With DFT-HSE06, we obtain for Be on Al's site next to Be on Al's site in wurtzite AlN (space group P63mc) (charge -1, spin 1/2, about Cs symmetry, nucleus: N with 1 Be at 1.84 Å and 3 Al at 1.86 Å, 2.75 Å from the atom with the most spin) a smallest-magnitude principal value of the ¹⁴N hyperfine tensor of 6.55 MHz, an intermediate-magnitude principal value of the ¹⁴N hyperfine tensor of 6.62 MHz, a principal ¹⁴N hyperfine coupling constant of largest magnitude of 17.6 MHz and a part of the ¹⁴N hyperfine constant a_iso due to core-electron spin polarization of -3.42 MHz.